Simulation summary

At the DFT (PBE) level, the NbV (010) surface (space group No. 65) (film 9.3 angstroms in thickness) shows a mean density of states in a window of roughly ±0.2 eV centred on E_F of 1.512 states/eV per atom.
According to PBE+D3(BJ), hexagonal La₂O₂S has a computed band gap E_g of 3.1 eV.